Calculated properties

Ag2CuSn (#187) by r2SCAN meta-GGA -> formation energy 0.2 eV/atom
ScFeBC (#99) by DFT (PBEsol) -> formation energy -0.2 eV/atom
Sr2Co4AsSb3 (Amm2) by DFT (PBE) -> formation energy -0.4 eV/atom
Pd2NiSn (#59) by DFT (PBE) (remark: doubtful: it includes the strain energy of another functional's geometry) -> formation energy -0.3 eV/atom